Calculated properties

With r²SCAN+rVV10, we obtain for Cu2Sn2O5 in Pc a formation energy of -1.4 eV/atom.
With r²SCAN+rVV10, we obtain for trigonal Nb₃CrSe₈ in #164 a formation energy of -0.9 eV/atom.
With DFT (r2SCAN), we obtain for triclinic Cu₃GeO₅ in #2 a formation energy of -1.1 eV/atom.
Calculations on tetragonal In₆Nb₃Si in #113 with DFT (r2SCAN) yield a formation energy of -0.1 eV/atom.
Calculations on Co3AuO6 in P63/mmc with r²SCAN+U yield a formation energy of -0.7 eV/atom.
With DFT (r2SCAN), we obtain for rhombohedral Fe₃Ge₂ in #166 a formation energy of 0.0 eV/atom.
Calculations on trigonal Mn₂NbC₂ in #147 with r²SCAN+rVV10 yield a formation energy of 0.0 eV/atom.
With r²SCAN+rVV10, we obtain for triclinic OsLuTm₄Te₄ in #2 a formation energy of -1.2 eV/atom.
Calculations on HfFeZn2 in Pnma with DFT (r2SCAN) yield a formation energy of -0.2 eV/atom.
Calculations on monoclinic PdFe₂S₄ in #14 with r²SCAN+rVV10 yield a formation energy of -0.4 eV/atom.
Calculations on monoclinic AlHTe in #14 with r²SCAN+rVV10 yield a formation energy of -0.3 eV/atom.
With r²SCAN+rVV10, we obtain for cubic Zn₃Sb₂As₄ in #227 a formation energy of 0.1 eV/atom.